Calculated properties

* SrCoGaO6 [P-31c]: PET-OMat-S (machine-learned potential) bulk modulus K 85 GPa
* rhombohedral Sc2Al3BN6 [R3], (0001) biaxial strain, ε = +3%: PBEsol hole effective mass (harmonic mean over directions) 0.772 m_0, energy relative to the unstrained structure 15.57 meV atom⁻¹, average in-plane stress (tensile positive) 7.490 GPa
* orthorhombic Co3PdMn2 [Amm2]: PBEsol (remark: doubtful) E_f 0.08 eV atom⁻¹
* orthorhombic PbHg3S2Se2 [Fmm2]: LDA hole effective mass (harmonic mean over directions) 0.959 m_0
* WMo2Ni2 [I4mm]: r2SCAN+rVV10 N(E) within ~0.2 eV of E_F 0.325 states/eV per atom
* trigonal Ga2AlPAs2 [P3m1]: LDA theoretical direct gap E_g,dir 1.043 eV
* rhombohedral CsBiS2 [R3m]: RPA@r2SCAN (remark: doubtful: it includes the strain energy of another functional's geometry) E_f -0.96 eV atom⁻¹
* monoclinic Li2CuAsS4 [Pc]: PBEsol (remark: doubtful) hole effective mass (harmonic mean over directions) 1.568 m_0